First-principles data

With r²SCAN, we obtain for Ru6Sc5V in Cmmm a ⟨V_Bader⟩(Sc) of 9.8 Å3, a ⟨V_Bader⟩(V) of 10.4 Å3 and a ⟨V_Bader⟩(Ru) of 21.5 Å3.

With r²SCAN, we obtain for Y3RhIr2ZnIn2 in Amm2 a ⟨V_Bader⟩(Y) of 15.0 Å3, a ⟨V_Bader⟩(Rh) of 22.8 Å3, a ⟨V_Bader⟩(Ir) of 28.6 Å3, a ⟨V_Bader⟩(Zn) of 16.5 Å3 and a ⟨V_Bader⟩(In) of 21.0 Å3.

With r²SCAN, we obtain for AgCu7 in C2/m a ⟨V_Bader⟩(Cu) of 11.8 Å3 and a ⟨V_Bader⟩(Ag) of 15.1 Å3.

Calculations on Al4Pd2SrY in Amm2 with r²SCAN yield a ⟨V_Bader⟩(Sr) of 18.6 Å3, a ⟨V_Bader⟩(Y) of 17.8 Å3, a ⟨V_Bader⟩(Pd) of 32.8 Å3 and a ⟨V_Bader⟩(Al) of 15.8 Å3.

With r²SCAN, we obtain for GeIrSr4 in C2/c a ⟨V_Bader⟩(Sr) of 25.9 Å3, a ⟨V_Bader⟩(Ir) of 41.3 Å3 and a ⟨V_Bader⟩(Ge) of 56.7 Å3.

Calculations on AcAs4PaSr2 in P2/m with r²SCAN+rVV10 yield a ⟨V_Bader⟩(Sr) of 20.3 Å3, a ⟨V_Bader⟩(Ac) of 25.7 Å3, a ⟨V_Bader⟩(Pa) of 22.2 Å3 and a ⟨V_Bader⟩(As) of 37.4 Å3.

Calculations on V3Ru4Cu in R-3m with r²SCAN yield a ⟨V_Bader⟩(V) of 9.0 Å3, a ⟨V_Bader⟩(Ru) of 16.7 Å3 and a ⟨V_Bader⟩(Cu) of 11.2 Å3.

Calculations on Cs4Hg2ZnBi2 in C2/m with r²SCAN+rVV10 yield a ⟨V_Bader⟩(Cs) of 41.0 Å3, a ⟨V_Bader⟩(Hg) of 48.3 Å3, a ⟨V_Bader⟩(Zn) of 25.8 Å3 and a ⟨V_Bader⟩(Bi) of 56.1 Å3.

With r²SCAN, we obtain for Nb12PtGa3 in Pmmm a ⟨V_Bader⟩(Nb) of 16.6 Å3, a ⟨V_Bader⟩(Pt) of 22.8 Å3 and a ⟨V_Bader⟩(Ga) of 17.8 Å3.

With r²SCAN+rVV10, we obtain for Ga2SSeTe in Cc a ⟨V_Bader⟩(Ga) of 15.0 Å3, a ⟨V_Bader⟩(Te) of 36.3 Å3, a ⟨V_Bader⟩(Se) of 33.4 Å3 and a ⟨V_Bader⟩(S) of 28.7 Å3.

Calculations on BaMgO5Y2 in Immm with r²SCAN yield a ⟨V_Bader⟩(Ba) of 23.2 Å3, a ⟨V_Bader⟩(Y) of 12.5 Å3, a ⟨V_Bader⟩(Mg) of 4.4 Å3 and a ⟨V_Bader⟩(O) of 14.3 Å3.

Calculations on ZrTiPt6 in P63/mmc with r²SCAN yield a ⟨V_Bader⟩(Zr) of 11.2 Å3, a ⟨V_Bader⟩(Ti) of 9.2 Å3 and a ⟨V_Bader⟩(Pt) of 17.5 Å3.